DFT results

r²SCAN ΔSCF on r²SCAN+rVV10 geometries run on Ru(0001)-p(2×2)-O (θ = 1/4, hcp sites), C atom (bonded to O and 2 C, and to Ru of the surface) of intact adsorbed hexafluoroacetylacetone (enol), coverage = 0.99/nm2 (remark: its lab check passed, but had no case like this) finished: core-level C 1s binding energy (from the Fermi level, calibrated to one measured line) = 285.39 eV